bare Ru(0001), reaction [C2F3O2]* + HfCp(NMe2)3 → NMe2* + [C2F3O2]Hf(C5H5)(NMe2)2* (HfCp(NMe2)3 = (cyclopentadienyl)tris(dimethylamido)hafnium) at a full inhibitor layer of CF3COOH (bound by CF3COOH → C2O2F3* + ½ H2; 6.3 per nm²), 1.57 nm² cell, gas at 10 Pa; transition-state theory on r2SCAN+rVV10 (remark: not checked against measurements; a surface atom is drawn up, over an unknown barrier; from a constrained structure, not a true saddle; the adsorbed precursor is ionized, so this holds only at about one per cell; with estimated vibrations); log10(A / s⁻¹) for the reaction from the adsorbed state at 250 °C 8.4; log10(k/s⁻¹) from the adsorbed state at 250 °C -66.8
amorphous SiO2 film surface with an areal OH density of 4.1/nm², reaction O-H* + Ru(PhEt)(Et-chd) → O-Ru(PhEt)(Et-chd·H)* (Ru(PhEt)(Et-chd) = (1-ethyl-1,4-cyclohexadiene)(ethylbenzene)ruthenium) at a full inhibitor layer of acetic acid (bound by AcOH + OH* → C2H3O2* + H2O; 3.4 per nm²), 1.45 nm² supercell, gas pressure 10 Pa; transition-state theory on r2SCAN+rVV10 (remark: not checked against measurements; a spectator ligand has slipped on or left its metal; an unconfirmed saddle; one patch of a glass that a learned potential made; the slab has a lower form; with estimated vibrations); log10(A / s⁻¹) for the reaction from the adsorbed state at 250 °C 13.0; log10(k/s⁻¹) from the adsorbed state at 250 °C -13.7